First-principles data

Calculations on a surface Zn atom (bonded to 5 O; 2.5 Å below the adsorbate-free surface's top heavy atom) beside reacted AlMe3 (split into C2H6Al (on O) and CH3 (on Ga)) on amorphous InGaZnO$_{4}$ with 6.9 OH groups/nm² (coverage 0.86 per nm²) with r2SCAN ΔSCF on r2SCAN+rVV10 geometries (remark: its lab check passed, but had no case like this; one small patch, and a learned potential made the glass; the surface is metastable, as it has a lower form; other products may be lower) yield a core-level Zn 2p3/2 binding-energy shift (relative to the substrate's own line) of 0.07 eV, an initial-state part of the Zn 2p3/2 shift (relative to the substrate's own line) of -0.17 eV and a final-state (screening) part of the Zn 2p3/2 shift (relative to the substrate's own line) of 0.24 eV.